Simulation summary

formula & space group & theory & result \\
\hline
Ca$_{2}$Fe$_{2}$N$_{3}$ & #12 & DFT (r2SCAN) & shortest distance from N to its first shell of neighbours 1.793 Å; longest distance from N to its first shell of neighbours 1.941 Å \\
BaSiS$_{3}$ & #12 & DFT (PBEsol) & lowest optical phonon at the zone centre (negative if imaginary) 56.09 cm⁻¹; mean electronic relative permittivity 5.320; long-wavelength refractive index (mean over directions) 2.307 \\